Simulation summary

At the DFT (PBEsol) level, the (131) surface plane of Al1 Si5 Ta3 in C2 shows an E_surf of 2.33 J m⁻².
According to r2SCAN meta-GGA, HfSn in Cmcm has a heat of formation of -0.24 eV/atom.
According to r2SCANh, Na1 S4 Si1 Sr4 in C2 has a magnetization M of 0.00 μ_B/atom.
At the r2SCAN+rVV10 level, Cs1 In1 Sb1 in C2/m shows a mass density of 5.03 g/cc, an energy relative to the most stable decomposition products of 30 meV per atom and a cohesive energy of the solid of 2.59 eV/atom.
According to r2SCAN meta-GGA, Y3NbO7 in C2221 has a shear elastic modulus of 83 GPa and an E-modulus of 209 GPa. In experiments on Y3NbO7 (Fm-3m), the Young's modulus is 236 GPa.
According to r2SCAN meta-GGA, Co3 La4 Si3 in Amm2 has a weighted surface energy of the Wulff shape of 0.75 J m⁻², a fraction of the Wulff shape covered by the predominant {hkl} family of 53 %, a flatness of the crystal's equilibrium form of 2.42, an elongation of the equilibrium crystal habit of 1.01, a sphericity (Wulff construction) of 0.80 and a formation energy at a particle size of 5 nm of -0.370 eV/atom.
At the r2SCAN+rVV10 level, Au1 O13 P5 in Cc shows a mass density of 3.82 g/cc and a cohesive energy of the solid of 5.06 eV/atom.
According to r2SCAN+U, Ca1 O4 V3 in Pmma has a maximum local moment m_max of 2.24 μB, a volume magnetization μ0M of 0.00 T and a min(E_non-FM) − EFM of -213 meV per magnetic atom.
According to HSE06 hybrid DFT, Ga2 O13 Sn4 Zr1 in P2/m has a theoretical Eg^dir of 3.10 eV, a theoretical electronic band gap Eg with SOC included of 3.10 eV, a mass density of 6.31 g/cc and an energy relative to the most stable decomposition products of 20 meV per atom.
According to r2SCAN meta-GGA, O12 Rh2 S3 in R3̄ has a heat of formation of -1.20 eV/atom.
According to HSE06 hybrid DFT, Al1 B1 F6 in Fm3̄m has a theoretical E_gap of 9.78 eV.
According to HSE06 hybrid DFT, Ca7 Li1 O12 V4 in P3m1 has a heat of formation of -2.75 eV/atom.
At the r2SCAN+rVV10 level, the (011) surface plane of Ag2 Cd1 S2 Se2 Sn1 in Pm shows an E_surf of 0.47 J m⁻².
At the r2SCAN+rVV10 level, Pd1 Pt1 Se2 in P4₂/m shows a bulk elastic modulus of 124 GPa.
At the r2SCAN+rVV10 level, As7 Mo1 Re2 in I4/mmm (non-spin-polarized) shows a mass density of 9.78 g/cc and a cohesive energy of the solid of 4.52 eV/atom.
At the r2SCAN meta-GGA level, Al1 Li1 O2 in Fd3̄m shows a clamped-ion permittivity ε∞ computed with the r2SCAN functional of 2.93.